Crystal; Symmetry; System; Method; Remark; Hafnium 4f initial-state core-level shift (CLS) in binding energy with respect to the pristine crystal, for the one atom with the lower value among 2 inequivalent types 2.5 Å from the center of the defect [eV]; Initial-state Hf 4f core-level shift (CLS, binding-energy scale) from pristine bulk for one atom in the shell 2.5 Å from the defect center, higher in value of the shell's 2 site classes [eV]; Hf 4f EB(defective) − EB(pristine) in the initial-state picture for an atom 2.6 Å from the defect centre [eV]; Hf 4f EB(defective) − EB(pristine) in the initial-state picture for an atom 3.8 Å from the defect centre [eV]; Hf 4f EB(defective) − EB(pristine) in the initial-state picture for an atom 4.3 Å from the defect centre [eV]
monoclinic HfO2; P21/c; Zr on Hf's site next to a vacancy of O, charge -2, on the O site with 4 Hf at 2.14 to 2.25 Å; r2SCAN; "such values missed their lab check, which had only other elements; the ground state's spin is unsure; the frozen core may make Hf's shifts 10 to 20% too large"; -1.11; -1.00; -0.70; -0.46; -0.51